Simulation summary

1. InCrO2 (No. 166): GGA-PBEsol magnetic moment per atom 0.7 μB/atom
2. MgYZn4 (P6/mmm): MS2 density of states N(E) averaged over approximately E_F ± 0.2 eV 0.497 states/eV per atom
3. Sr3Ca3SnS8 (No. 166), ε_[11-20] = -1.5%, uniaxial: r²SCAN lattice parameter a 8.163 Å, lattice parameter c 20.57 Å, ρ 3.212 g/cm3, mean NN distance 2.760 Å, shortest center-to-vertex distance in the S coordination polyhedron 2.612 Å, longest S–X distance (X = first-shell neighbor) 2.988 Å
4. Sc2HfTe4 (No. 65): GGA-PBEsol softest optical mode frequency at q = 0 (negative if unstable) 29.81 1/cm